In-Ga-Zn oxide (amorphous, 1:4:1 metal atomic ratio), O atom (bonded to 1 In and 2 Ga; 3.74 Å from the defect) at an O vacancy (charge +2; the missing O was bonded to 3 Ga; nearest metals Ga at 2.4 Å, Ga at 2.7 Å, Ga at 2.9 Å, Ga at 3.3 Å and Ga at 3.5 Å); DFT (r2SCAN) (remark: not checked against measurements; a learned potential made the glass; without the cell's charged background, about 0.2 eV higher per unit of positive charge; with the core hole its sign may differ); ΔE_B(O 1s, initial state) with respect to the pristine-film O average: 0.53 eV; ΔE_B(O 1s, initial state) with respect to the same site in the defect-free cell: 0.05 eV